Calculated properties

DFT (r2SCAN) run on Sn3Ge2C (I-4m2) finished: lowest optical phonon at the zone centre (negative if imaginary) = 51.89 cm⁻¹
r2SCAN+SOC run on Zr2VCN (C2) finished: volume = 13.2 Å³/atom